Computed values

[CCSD(T)//ωB97X-D3(BJ)] gas-phase reaction e + Si(OSiH₃) → Si⁺ + SiH₃O + 2e (remark: not checked against measurements): thermodynamic energy threshold E_thr at 0 K = 13.34 eV
[PBE0-D3(BJ)//ωB97X-D3(BJ)] gas-phase dissociative electron attachment e⁻ + GaCl2(StBu) → GaCl(StBu) + Cl⁻ (remark: not checked against measurements): thermodynamic energy threshold E_thr at 0 K = 0.63 eV
[PBE0-D3(BJ)//ωB97X-D3(BJ)] gas-phase dissociative electron attachment e⁻ + P(OMe)3 → P(OMe)2⁻ + OCH3 (remark: not checked against measurements): thermodynamic energy threshold E_thr at 0 K = 3.22 eV
[ωB97M-V//ωB97X-D3(BJ)] gas-phase dissociative ionization e⁻ + SH(NEtMe) → SH + NEtMe⁺ (rearranged) + 2 e⁻ (remark: not checked against measurements): thermodynamic energy threshold E_thr at 0 K = 7.70 eV
[ωB97M-V//ωB97X-D3(BJ)] loss of O⁻ from SOBr₂ on gas-phase electron attachment to leave neutral SBr₂ (remark: not checked against measurements): thermodynamic energy threshold E_thr at 0 K = 2.66 eV
[ωB97M-V//ωB97X-D3(BJ)] gas-phase dissociative ionization e⁻ + GaHMe → GaH + CH3⁺ + 2 e⁻ (remark: not checked against measurements): thermodynamic energy threshold E_thr at 0 K = 11.16 eV
[PBE0-D3(BJ)//ωB97X-D3(BJ)] dissociative electron ionisation of an isolated SbCl₂ molecule into SbCl⁺, atomic chlorine and 2 outgoing electrons (remark: not checked against measurements): thermodynamic energy threshold E_thr at 0 K = 11.66 eV
[ωB97M-V//ωB97X-D3(BJ)] electron-impact ion-pair formation from gas-phase TaH₂Cl₃ giving TaH₂Cl₂⁺ and Cl⁻ (remark: not checked against measurements): thermodynamic energy threshold E_thr at 0 K = 8.26 eV
[ωB97M-V//ωB97X-D3(BJ)] gas-phase dissociative electron attachment e⁻ + CH3CO → CH2=C=O⁻ + H, parent molecule: acetyl radical (remark: not checked against measurements): thermodynamic energy threshold E_thr at 0 K = 2.10 eV
[B2GP-PLYP-D3(BJ)//ωB97X-D3(BJ)] the gas-phase dissociative ionization e⁻ + SiCpH2 → SiCpH + H⁺ + 2 e⁻ (remark: not checked against measurements): thermodynamic energy threshold E_thr at 0 K = 15.72 eV
[CCSD(T)//ωB97X-D3(BJ)] gas-phase dissociative electron attachment e⁻ + AsH(NHMe)2 → AsH(NHMe) + NHMe⁻ (remark: not checked against measurements): thermodynamic energy threshold E_thr at 0 K = 2.21 eV
[r2SCAN-D4//ωB97X-D3(BJ)] gas-phase dissociative electron attachment e⁻ + Zr(OiPr)4 → Zr(OiPr)3⁻ + OiPr (remark: not checked against measurements): thermodynamic energy threshold E_thr at 0 K = 4.52 eV
[PBE0-D3(BJ)//ωB97X-D3(BJ)] dissociative electron ionisation of an isolated RuOI molecule into RuI⁺, atomic oxygen and 2 outgoing electrons (remark: not checked against measurements; a ground state's spin is unsure): thermodynamic energy threshold E_thr at 0 K = 12.38 eV
[r2SCAN-D4//ωB97X-D3(BJ)] dissociative electron ionisation of an isolated HfHCl molecule into HfCl⁺, atomic hydrogen and 2 outgoing electrons (remark: not checked against measurements): thermodynamic energy threshold E_thr at 0 K = 9.84 eV
[r2SCAN-D4//ωB97X-D3(BJ)] the gas-phase dissociative electron attachment e⁻ + SbH2 → SbH⁻ + H (remark: not checked against measurements): thermodynamic energy threshold E_thr at 0 K = 1.37 eV
[r2SCAN-D4//ωB97X-D3(BJ)] the gas-phase dissociative ionization e⁻ + GaMe(OAc) → GaMe⁺ + OAc + 2 e⁻ (remark: not checked against measurements): thermodynamic energy threshold E_thr at 0 K = 10.74 eV
[r2SCAN-D4//ωB97X-D3(BJ)] the gas-phase dissociative ionization e⁻ + GeO(OH)2 → Ge(OH)2 + O⁺ + 2 e⁻ (remark: not checked against measurements): thermodynamic energy threshold E_thr at 0 K = 17.28 eV
[r2SCAN-D4//ωB97X-D3(BJ)] Al(OH) + O⁺ + 2e⁻ channel in the electron ionization of gas-phase AlO(OH) (remark: not checked against measurements): thermodynamic energy threshold E_thr at 0 K = 18.22 eV
[r2SCAN-D4//ωB97X-D3(BJ)] gas-phase electron-impact dissociative ionization AsH(CF₃) + e⁻ → CF₃⁺ + AsH + 2e⁻ (remark: not checked against measurements): thermodynamic energy threshold E_thr at 0 K = 11.52 eV
[ωB97M-V//ωB97X-D3(BJ)] Mn(OH)⁺ + OH + 2e⁻ channel in electron ionization of gas-phase Mn(OH)₂ (remark: not checked against measurements): thermodynamic energy threshold E_thr at 0 K = 11.75 eV
[ωB97M-V//ωB97X-D3(BJ)] gas-phase dissociative ionization e⁻ + InF3(py) → InF3 + pyridine⁺ + 2 e⁻, py: pyridine (remark: not checked against measurements): thermodynamic energy threshold E_thr at 0 K = 10.71 eV
[PBE0-D3(BJ)//ωB97X-D3(BJ)] RuF₂(OH) + F⁺ + 2e⁻ channel in the electron ionization of gas-phase RuF₃(OH) (remark: not checked against measurements; a ground state's spin is unsure): thermodynamic energy threshold E_thr at 0 K = 20.90 eV
[ωB97M-V//ωB97X-D3(BJ)] electron-impact ion-pair formation from gas-phase CCl₂I giving CClI⁺ and Cl⁻ (remark: not checked against measurements): thermodynamic energy threshold E_thr at 0 K = 8.04 eV
[B2GP-PLYP-D3(BJ)//ωB97X-D3(BJ)] the gas-phase ion-pair formation e⁻ + FeI2(CO)3 → FeI2(CO)2⁻ + CO⁺ + e⁻ (remark: not checked against measurements; a ground state's spin is unsure; spin-contaminated): thermodynamic energy threshold E_thr at 0 K = 11.63 eV
[B2GP-PLYP-D3(BJ)//ωB97X-D3(BJ)] gas-phase dissociative electron attachment e⁻ + Mo(NMe2)2 → Mo(NMe2) + NMe2⁻ (remark: not checked against measurements): thermodynamic energy threshold E_thr at 0 K = 2.86 eV
[r2SCAN-D4//ωB97X-D3(BJ)] gas-phase DEA channel MoF₂(NH₂) + e⁻ → MoF₂⁻ + NH₂ (remark: not checked against measurements; a ground state's spin is unsure): thermodynamic energy threshold E_thr at 0 K = 2.32 eV
[B2GP-PLYP-D3(BJ)//ωB97X-D3(BJ)] process e⁻ + SO₂H₂ → S(O)H₂⁻ + O (DEA, gas phase, product anion as loosely associated fragments) (remark: not checked against measurements): thermodynamic energy threshold E_thr at 0 K = 3.50 eV
[B2GP-PLYP-D3(BJ)//ωB97X-D3(BJ)] gas-phase dissociative electron attachment e⁻ + Ge(NMe2) → Ge + NMe2⁻ (remark: not checked against measurements; an atom's spin-orbit lowering may be too small): thermodynamic energy threshold E_thr at 0 K = 2.81 eV
[ωB97M-V//ωB97X-D3(BJ)] gas-phase dissociative electron attachment e⁻ + InCl(NMe2)2 → In(NMe2)2 + Cl⁻ (remark: not checked against measurements): thermodynamic energy threshold E_thr at 0 K = 0.50 eV
[CCSD(T)//ωB97X-D3(BJ)] gas-phase dissociative electron attachment e⁻ + SiCpH2 → SiH2⁻ + Cp (remark: not checked against measurements): thermodynamic energy threshold E_thr at 0 K = 0.98 eV
[ωB97M-V//ωB97X-D3(BJ)] gas-phase DEA channel Pd(OH)₂ + e⁻ → Pd(OH)⁻ + OH (remark: not checked against measurements): thermodynamic energy threshold E_thr at 0 K = 1.14 eV
[ωB97M-V//ωB97X-D3(BJ)] gas-phase dissociative electron attachment e⁻ + tBuCOOH → CH3C(CH2)(CH3)C(O)OH + H⁻, parent molecule: pivalic acid (remark: not checked against measurements): thermodynamic energy threshold E_thr at 0 K = 3.58 eV